Relaxed structures from a DFT study of NO adsorbed on Mo(110) precovered with 2.3 (EtCp) per nm²

They can include metastable forms and reference structures, such as a clean host or a free molecule. Learned potentials proposed many of the starting structures, and made any amorphous part.

A slab (C28H36Mo100NO), relaxed in rev-vdW-DF2 with the first 50 atoms held:
166
Lattice="13.6343 0 0 -4.5448 12.8545 0 0 0 25" pbc="T T F"
Mo 0 0 6
Mo 2.727 0 6
Mo 5.454 0 6
Mo 8.181 0 6
Mo 10.907 0 6
Mo -0.909 2.571 6
Mo 1.818 2.571 6
Mo 4.545 2.571 6
Mo 7.272 2.571 6
Mo 9.998 2.571 6
Mo -1.818 5.142 6
Mo 0.909 5.142 6
Mo 3.636 5.142 6
Mo 6.363 5.142 6
Mo 9.089 5.142 6
Mo -2.727 7.713 6
Mo 0 7.713 6
Mo 2.727 7.713 6
Mo 5.454 7.713 6
Mo 8.181 7.713 6
Mo -3.636 10.284 6
Mo -0.909 10.284 6
Mo 1.818 10.284 6
Mo 4.545 10.284 6
Mo 7.272 10.284 6
Mo 0.909 1.286 8.226
Mo 3.636 1.286 8.226
Mo 6.363 1.286 8.226
Mo 9.089 1.286 8.226
Mo 11.816 1.286 8.226
Mo 0 3.856 8.226
Mo 2.727 3.856 8.226
Mo 5.454 3.856 8.226
Mo 8.181 3.856 8.226
Mo 10.907 3.856 8.226
Mo -0.909 6.427 8.226
Mo 1.818 6.427 8.226
Mo 4.545 6.427 8.226
Mo 7.272 6.427 8.226
Mo 9.999 6.427 8.226
Mo -1.818 8.998 8.226
Mo 0.909 8.998 8.226
Mo 3.636 8.998 8.226
Mo 6.363 8.998 8.226
Mo 9.089 8.998 8.226
Mo -2.727 11.569 8.226
Mo 0 11.569 8.226
Mo 2.727 11.569 8.226
Mo 5.454 11.569 8.226
Mo 8.181 11.569 8.226
Mo 0.001 0.008 10.425
Mo 5.461 0.026 10.421
Mo 1.801 2.555 10.446
Mo 7.254 2.601 10.442
Mo 9.988 2.554 10.446
Mo 0.908 5.129 10.447
Mo 3.624 5.127 10.445
Mo -1.81 5.163 10.438
Mo 0.038 7.708 10.437
Mo 2.747 7.696 10.443
Mo 5.426 7.718 10.445
Mo -0.903 10.277 10.437
Mo 8.206 0.001 10.478
Mo 4.536 2.585 10.458
Mo 12.701 2.579 10.47
Mo 9.111 5.124 10.454
Mo 6.349 5.163 10.463
Mo -2.72 7.727 10.45
Mo 8.199 7.69 10.45
Mo 1.813 10.286 10.479
Mo 4.537 10.297 10.492
Mo 7.262 10.267 10.462
Mo 9.991 10.296 10.459
Mo -1.806 12.843 10.466
Mo 6.39 12.833 10.469
Mo 0.894 1.29 12.543
Mo 9.097 1.287 12.534
Mo 11.795 1.254 12.543
Mo 8.146 3.861 12.531
Mo 7.321 6.407 12.541
Mo 0.904 8.949 12.529
Mo -1.82 8.994 12.539
Mo -2.735 11.555 12.525
Mo 6.312 1.312 12.618
Mo 2.728 3.87 12.62
Mo -0.91 6.395 12.606
Mo 1.853 6.39 12.648
Mo 6.481 8.986 12.624
Mo 3.643 1.263 12.663
Mo 10.883 3.817 12.71
Mo -0.052 3.865 12.671
Mo 5.398 3.899 12.701
Mo 10.053 6.415 12.709
Mo 4.57 6.456 12.689
Mo 3.635 9.016 12.674
Mo 9.104 8.972 12.691
Mo -0.053 11.553 12.727
Mo 8.222 11.618 12.703
Mo 2.581 11.682 12.746
Mo 5.476 11.405 12.869
N 3.895 10.716 13.929
C 2.575 5.025 14.621
C -0.819 5.316 14.65
C -2.069 6.149 14.632
C 7.717 9.252 14.633
C 6.433 0.114 14.662
C 4.049 0.179 14.696
C 5.257 1.048 14.651
C -1.267 3.901 14.728
C 3.816 4.168 14.658
C 10.431 5.192 14.715
C 3.051 6.427 14.712
O 3.626 9.571 14.674
C 6.47 10.085 14.686
C 8.845 10.215 14.701
C 6.907 11.492 14.812
C 1.33 11.591 14.768
C 10.925 3.836 14.922
C 4.971 5.079 14.866
C 4.473 6.429 14.949
C -0.113 11.646 14.944
C 8.345 11.562 14.94
H -0.402 8.826 15.032
H 3.099 0.542 15.112
H 6.753 3.852 15.122
H 9.47 5.478 15.145
H 2.437 7.252 15.086
H 9.824 9.926 15.099
H -0.634 3.112 15.153
H 1.739 4.707 15.25
H -2.086 7.057 15.242
H 1.895 10.773 15.218
H 7.304 0.387 15.267
H 5.303 1.926 15.3
H 3.769 3.266 15.279
H 0.003 5.655 15.287
H 7.505 6.271 15.267
H 7.747 8.357 15.261
H 5.623 9.721 15.274
H 6.278 12.266 15.267
H 5.004 7.275 15.382
H 10.607 1.811 15.545
H -3.526 12.672 15.461
H 13.152 0.73 15.586
H 9.161 2.816 15.583
C 6.166 4.613 15.679
H -1.936 10.771 15.652
C 10.244 2.822 15.806
C 9.054 12.593 15.782
C -0.865 10.767 15.917
C -0.361 9.331 16.021
C 7.089 5.73 16.14
H 0.682 9.289 16.369
H 5.76 4.082 16.564
H 7.932 5.328 16.721
H -0.974 8.747 16.724
H 6.562 6.461 16.77
H -0.796 11.238 16.919
C 10.48 3.094 17.299
C 8.985 12.269 17.281
H 11.553 3.056 17.539
H 9.457 11.298 17.495
H 10.11 4.091 17.581
H 7.94 12.216 17.623
H 0.412 0.184 17.874
H 9.964 2.348 17.922

A slab (C28H36Mo100NO), relaxed in rev-vdW-DF2 with the first 50 atoms held:
166
Lattice="13.6343 0 0 -4.5448 12.8545 0 0 0 25" pbc="T T F"
Mo 0 0 6
Mo 2.727 0 6
Mo 5.454 0 6
Mo 8.181 0 6
Mo 10.907 0 6
Mo -0.909 2.571 6
Mo 1.818 2.571 6
Mo 4.545 2.571 6
Mo 7.272 2.571 6
Mo 9.998 2.571 6
Mo -1.818 5.142 6
Mo 0.909 5.142 6
Mo 3.636 5.142 6
Mo 6.363 5.142 6
Mo 9.089 5.142 6
Mo -2.727 7.713 6
Mo 0 7.713 6
Mo 2.727 7.713 6
Mo 5.454 7.713 6
Mo 8.181 7.713 6
Mo -3.636 10.284 6
Mo -0.909 10.284 6
Mo 1.818 10.284 6
Mo 4.545 10.284 6
Mo 7.272 10.284 6
Mo 0.909 1.286 8.226
Mo 3.636 1.286 8.226
Mo 6.363 1.286 8.226
Mo 9.089 1.286 8.226
Mo 11.816 1.286 8.226
Mo 0 3.856 8.226
Mo 2.727 3.856 8.226
Mo 5.454 3.856 8.226
Mo 8.181 3.856 8.226
Mo 10.907 3.856 8.226
Mo -0.909 6.427 8.226
Mo 1.818 6.427 8.226
Mo 4.545 6.427 8.226
Mo 7.272 6.427 8.226
Mo 9.999 6.427 8.226
Mo -1.818 8.998 8.226
Mo 0.909 8.998 8.226
Mo 3.636 8.998 8.226
Mo 6.363 8.998 8.226
Mo 9.089 8.998 8.226
Mo -2.727 11.569 8.226
Mo 0 11.569 8.226
Mo 2.727 11.569 8.226
Mo 5.454 11.569 8.226
Mo 8.181 11.569 8.226
Mo 10.914 0.021 10.448
Mo 1.815 2.569 10.439
Mo 12.71 2.601 10.447
Mo 9.113 5.127 10.43
Mo 3.655 5.156 10.448
Mo -2.711 7.712 10.405
Mo 5.473 7.716 10.428
Mo -0.928 10.255 10.449
Mo 4.541 10.278 10.44
Mo 0.879 12.82 10.366
Mo 0.015 0.003 10.453
Mo 4.54 2.572 10.492
Mo 7.266 2.573 10.472
Mo 9.964 2.569 10.458
Mo 0.934 5.128 10.475
Mo 6.39 5.13 10.481
Mo -1.821 5.16 10.466
Mo 0.021 7.692 10.467
Mo 2.724 7.726 10.461
Mo 8.198 7.701 10.463
Mo 1.797 10.284 10.469
Mo 7.252 10.299 10.459
Mo 9.975 10.287 10.46
Mo -1.806 12.838 10.465
Mo 3.629 12.841 10.485
Mo 0.925 1.271 12.537
Mo 3.633 1.286 12.54
Mo 3.628 8.997 12.543
Mo 6.361 8.965 12.538
Mo 2.717 11.526 12.533
Mo 6.31 1.203 12.564
Mo 11.789 1.245 12.614
Mo 0.004 3.807 12.567
Mo -0.892 6.374 12.591
Mo 4.557 6.39 12.619
Mo 7.299 6.468 12.57
Mo 9.069 9.035 12.573
Mo -1.8 9.053 12.591
Mo 2.712 3.831 12.746
Mo 10.931 3.83 12.688
Mo 8.286 3.922 12.727
Mo 1.866 6.437 12.72
Mo 10.027 6.536 12.664
Mo 0.857 8.966 12.717
Mo -2.717 11.546 12.71
Mo 5.43 11.528 12.721
Mo 0.036 11.608 12.697
Mo 8.177 11.596 12.707
Mo 9.135 1.243 12.775
Mo 5.437 3.921 12.81
N 7.471 2.126 13.868
O 6.976 3.431 14.288
C 11.928 0.127 14.641
C 8.938 5.523 14.589
C 11.257 5.816 14.566
C 3.479 6.185 14.649
C -0.703 9.312 14.626
C -1.915 10.218 14.619
C 10.659 0.942 14.677
C 9.582 4.157 14.665
C 2.284 5.304 14.741
C 4.676 5.267 14.681
C 0.473 10.212 14.725
C -1.393 11.604 14.719
C 6.95 11.561 14.717
C 4.133 3.883 14.772
C 11.04 4.361 14.776
C 9.989 6.538 14.818
C 4.998 12.826 14.785
H -1.431 6.269 14.933
C 5.514 11.477 14.938
C 0.047 11.587 14.923
H 0.045 2.877 15.016
C 2.685 3.92 14.964
H 8.728 9.094 15.028
H 7.963 5.683 15.074
H 7.596 10.784 15.138
H 8.583 0.247 15.232
H 1.333 5.666 15.152
H -2.769 9.942 15.242
H 1.426 9.877 15.152
H -1.99 12.415 15.152
H 12.768 0.461 15.259
H 10.649 1.833 15.309
H 4.701 3.085 15.259
H 9.122 3.365 15.261
H 5.522 5.547 15.318
H 3.517 7.099 15.253
H -0.733 8.419 15.261
H 5 0.743 15.549
H 11.634 3.79 15.493
H 3.79 10.36 15.55
H 5.291 9.435 15.55
H 1.86 12.543 15.551
H 2.3 1.941 15.675
C 4.865 10.424 15.801
C 0.783 12.572 15.793
C 2.015 2.976 15.935
H 7.735 7.911 15.897
C 8.693 8.452 15.935
C 0.501 3.094 16.007
C 9.889 7.514 15.965
H -2.812 8.097 16.016
H 0.185 4.102 16.317
H 0.078 2.376 16.727
H 8.679 9.117 16.813
H 2.436 3.171 16.942
H 9.858 6.922 16.904
C 5.039 10.713 17.299
C 0.575 12.293 17.288
H 6.105 10.76 17.568
H 0.933 11.286 17.554
H 4.581 11.677 17.569
H -0.491 12.353 17.556
H 5.668 0.169 17.903
H 4.568 9.928 17.91

A slab (C28H36Mo100NO), relaxed in rev-vdW-DF2 with the first 50 atoms held:
166
Lattice="13.6343 0 0 -4.5448 12.8545 0 0 0 25" pbc="T T F"
Mo 0 0 6
Mo 2.727 0 6
Mo 5.454 0 6
Mo 8.181 0 6
Mo 10.907 0 6
Mo -0.909 2.571 6
Mo 1.818 2.571 6
Mo 4.545 2.571 6
Mo 7.272 2.571 6
Mo 9.998 2.571 6
Mo -1.818 5.142 6
Mo 0.909 5.142 6
Mo 3.636 5.142 6
Mo 6.363 5.142 6
Mo 9.089 5.142 6
Mo -2.727 7.713 6
Mo 0 7.713 6
Mo 2.727 7.713 6
Mo 5.454 7.713 6
Mo 8.181 7.713 6
Mo -3.636 10.284 6
Mo -0.909 10.284 6
Mo 1.818 10.284 6
Mo 4.545 10.284 6
Mo 7.272 10.284 6
Mo 0.909 1.286 8.226
Mo 3.636 1.286 8.226
Mo 6.363 1.286 8.226
Mo 9.089 1.286 8.226
Mo 11.816 1.286 8.226
Mo 0 3.856 8.226
Mo 2.727 3.856 8.226
Mo 5.454 3.856 8.226
Mo 8.181 3.856 8.226
Mo 10.907 3.856 8.226
Mo -0.909 6.427 8.226
Mo 1.818 6.427 8.226
Mo 4.545 6.427 8.226
Mo 7.272 6.427 8.226
Mo 9.999 6.427 8.226
Mo -1.818 8.998 8.226
Mo 0.909 8.998 8.226
Mo 3.636 8.998 8.226
Mo 6.363 8.998 8.226
Mo 9.089 8.998 8.226
Mo -2.727 11.569 8.226
Mo 0 11.569 8.226
Mo 2.727 11.569 8.226
Mo 5.454 11.569 8.226
Mo 8.181 11.569 8.226
Mo 0 0.008 10.423
Mo 5.461 0.023 10.419
Mo 1.796 2.555 10.439
Mo 4.535 2.577 10.444
Mo 7.258 2.596 10.435
Mo 9.987 2.557 10.445
Mo 0.902 5.136 10.448
Mo 3.618 5.127 10.434
Mo -1.813 5.166 10.441
Mo 0.043 7.708 10.444
Mo -0.9 10.273 10.437
Mo 8.206 0.002 10.479
Mo 12.698 2.583 10.472
Mo 9.108 5.127 10.454
Mo 6.344 5.164 10.467
Mo -2.718 7.728 10.454
Mo 2.755 7.689 10.456
Mo 5.425 7.72 10.452
Mo 8.197 7.692 10.452
Mo 1.819 10.282 10.477
Mo 4.538 10.296 10.496
Mo 7.26 10.268 10.463
Mo 9.993 10.295 10.458
Mo -1.807 12.842 10.462
Mo 6.389 12.837 10.466
Mo 0.894 1.288 12.536
Mo 9.095 1.293 12.534
Mo 11.793 1.262 12.54
Mo 8.142 3.872 12.537
Mo 7.32 6.413 12.549
Mo 0.918 8.946 12.53
Mo -1.812 8.991 12.545
Mo -2.728 11.558 12.521
Mo 6.316 1.307 12.623
Mo 2.71 3.853 12.591
Mo -0.91 6.404 12.62
Mo 6.48 8.992 12.631
Mo 3.645 1.267 12.655
Mo 10.877 3.826 12.714
Mo -0.056 3.868 12.672
Mo 5.424 3.886 12.658
Mo 1.872 6.386 12.68
Mo 4.569 6.434 12.736
Mo 10.044 6.42 12.712
Mo 3.642 9.017 12.693
Mo 9.108 8.979 12.685
Mo -0.052 11.559 12.709
Mo 8.232 11.626 12.69
Mo 2.586 11.682 12.74
Mo 5.482 11.419 12.861
N 3.902 10.735 13.927
C 3.717 4.043 14.635
C 2.546 4.973 14.639
C -2.091 6.163 14.643
C 7.729 9.296 14.624
C 6.432 0.087 14.667
C 4.053 0.191 14.712
C 5.272 1.039 14.663
C -1.291 3.914 14.729
C 4.926 4.9 14.702
C 10.407 5.207 14.73
C -0.842 5.329 14.659
C 3.101 6.35 14.737
O 3.638 9.6 14.684
C 6.492 10.15 14.673
C 8.867 10.245 14.691
C 1.309 11.57 14.756
C 6.948 11.551 14.794
C 10.902 3.851 14.928
C 8.386 11.598 14.927
C -0.133 11.651 14.925
C 4.543 6.285 14.957
H 3.103 0.565 15.117
H 5.873 4.542 15.13
H 9.843 9.943 15.086
H -0.659 3.123 15.154
H 1.684 4.693 15.249
H 9.438 5.491 15.155
H -2.104 7.076 15.248
H 2.539 7.181 15.178
H 1.854 10.735 15.205
H 6.328 12.333 15.246
H 7.309 0.342 15.271
H 5.336 1.924 15.303
H 3.654 3.142 15.252
H -0.022 5.665 15.3
H 7.751 8.404 15.258
H 5.651 9.812 15.28
H -3.468 12.68 15.447
H 10.581 1.82 15.529
H 13.228 0.768 15.552
H 9.136 2.829 15.582
H -0.597 9.672 15.598
H -1.976 10.774 15.576
C 10.22 2.829 15.803
H 6.346 7.021 15.826
C -0.901 10.712 15.819
C 9.109 12.625 15.761
H 4.982 8.159 15.886
C 5.258 7.102 15.995
C 10.459 3.084 17.297
C -0.689 11.023 17.307
C 9.024 12.318 17.263
C 4.923 6.627 17.417
H 11.533 3.05 17.535
H 9.473 11.34 17.491
H -1.014 12.048 17.544
H 10.082 4.075 17.592
H 5.197 5.57 17.56
H 3.845 6.725 17.618
H 0.374 10.936 17.576
H 7.976 12.294 17.599
H 0.465 0.227 17.852
H 9.95 2.328 17.913
H -1.261 10.329 17.942
H 5.463 7.224 18.167

A slab (C28H36Mo100NO), relaxed in rev-vdW-DF2 with the first 50 atoms held:
166
Lattice="13.6343 0 0 -4.5448 12.8545 0 0 0 25" pbc="T T F"
Mo 0 0 6
Mo 2.727 0 6
Mo 5.454 0 6
Mo 8.181 0 6
Mo 10.907 0 6
Mo -0.909 2.571 6
Mo 1.818 2.571 6
Mo 4.545 2.571 6
Mo 7.272 2.571 6
Mo 9.998 2.571 6
Mo -1.818 5.142 6
Mo 0.909 5.142 6
Mo 3.636 5.142 6
Mo 6.363 5.142 6
Mo 9.089 5.142 6
Mo -2.727 7.713 6
Mo 0 7.713 6
Mo 2.727 7.713 6
Mo 5.454 7.713 6
Mo 8.181 7.713 6
Mo -3.636 10.284 6
Mo -0.909 10.284 6
Mo 1.818 10.284 6
Mo 4.545 10.284 6
Mo 7.272 10.284 6
Mo 0.909 1.286 8.226
Mo 3.636 1.286 8.226
Mo 6.363 1.286 8.226
Mo 9.089 1.286 8.226
Mo 11.816 1.286 8.226
Mo 0 3.856 8.226
Mo 2.727 3.856 8.226
Mo 5.454 3.856 8.226
Mo 8.181 3.856 8.226
Mo 10.907 3.856 8.226
Mo -0.909 6.427 8.226
Mo 1.818 6.427 8.226
Mo 4.545 6.427 8.226
Mo 7.272 6.427 8.226
Mo 9.999 6.427 8.226
Mo -1.818 8.998 8.226
Mo 0.909 8.998 8.226
Mo 3.636 8.998 8.226
Mo 6.363 8.998 8.226
Mo 9.089 8.998 8.226
Mo -2.727 11.569 8.226
Mo 0 11.569 8.226
Mo 2.727 11.569 8.226
Mo 5.454 11.569 8.226
Mo 8.181 11.569 8.226
Mo 0 0.009 10.424
Mo 5.462 0.023 10.418
Mo 1.793 2.555 10.44
Mo 4.533 2.575 10.441
Mo 7.256 2.596 10.437
Mo 9.986 2.557 10.448
Mo 0.904 5.135 10.446
Mo 3.618 5.126 10.433
Mo -1.811 5.166 10.44
Mo 0.045 7.708 10.442
Mo -0.9 10.274 10.437
Mo 8.206 0 10.476
Mo 12.695 2.585 10.476
Mo 9.109 5.123 10.46
Mo 6.346 5.163 10.467
Mo -2.717 7.729 10.451
Mo 2.757 7.688 10.457
Mo 5.426 7.72 10.452
Mo 8.197 7.691 10.451
Mo 1.819 10.282 10.477
Mo 4.539 10.295 10.496
Mo 7.261 10.268 10.463
Mo 9.993 10.295 10.457
Mo -1.807 12.842 10.462
Mo 6.389 12.837 10.466
Mo 0.894 1.288 12.537
Mo 9.101 1.286 12.53
Mo 11.793 1.261 12.543
Mo 8.142 3.865 12.549
Mo 7.32 6.413 12.546
Mo 0.92 8.947 12.528
Mo -1.81 8.993 12.544
Mo -2.727 11.557 12.522
Mo 6.313 1.304 12.615
Mo 2.706 3.854 12.59
Mo -0.902 6.405 12.608
Mo 6.482 8.993 12.631
Mo 3.641 1.266 12.651
Mo 10.87 3.829 12.731
Mo -0.066 3.869 12.685
Mo 5.412 3.882 12.656
Mo 1.875 6.387 12.68
Mo 4.572 6.434 12.734
Mo 10.047 6.426 12.708
Mo 3.643 9.017 12.694
Mo 9.109 8.979 12.684
Mo -0.051 11.561 12.71
Mo 8.233 11.625 12.689
Mo 2.588 11.679 12.738
Mo 5.483 11.418 12.863
N 3.904 10.733 13.928
C 3.744 4.037 14.627
C 2.565 4.96 14.636
C -2.044 6.194 14.636
C 7.733 9.297 14.623
C 6.446 0.083 14.664
C 4.069 0.205 14.713
C 5.295 1.043 14.665
C -1.305 3.922 14.725
C 4.947 4.901 14.703
C -0.82 5.327 14.651
C 10.43 5.271 14.728
C 3.112 6.341 14.736
O 3.639 9.598 14.685
C 6.496 10.15 14.674
C 8.871 10.246 14.689
C 1.314 11.57 14.754
C 6.952 11.551 14.796
C 10.882 3.901 14.946
C 8.39 11.599 14.926
C -0.128 11.661 14.925
H 8.229 2.882 15.02
C 4.554 6.283 14.957
H 3.121 0.586 15.117
H 5.893 4.549 15.139
H 9.468 5.596 15.14
H 9.847 9.944 15.083
H -0.697 3.127 15.176
H 3.685 3.134 15.241
H -2.033 7.111 15.235
H 2.546 7.168 15.18
H 1.854 10.732 15.202
H 6.333 12.335 15.245
H 7.329 0.329 15.263
H 5.367 1.928 15.305
H 1.71 4.673 15.253
H 0.01 5.644 15.289
H 7.756 8.404 15.256
H 5.655 9.812 15.28
H -3.465 12.692 15.431
H 13.224 0.767 15.561
H 10.504 1.902 15.616
H -0.6 9.687 15.605
H -1.974 10.795 15.584
H 6.353 7.032 15.827
C -0.899 10.729 15.823
C 9.116 12.626 15.757
C 10.227 2.932 15.905
H 4.978 8.157 15.892
C 8.71 3.049 16.009
C 5.264 7.103 15.997
H 8.399 4.04 16.375
H 8.303 2.295 16.7
H 10.663 3.101 16.911
C -0.681 11.044 17.31
C 9.052 12.307 17.258
C 4.934 6.617 17.417
H 9.51 11.33 17.472
H -1.005 12.07 17.545
H 5.216 5.562 17.554
H 3.855 6.706 17.619
H 0.384 10.957 17.576
H 8.008 12.275 17.608
H 0.497 0.215 17.846
H -1.251 10.352 17.949
H 5.47 7.216 18.169
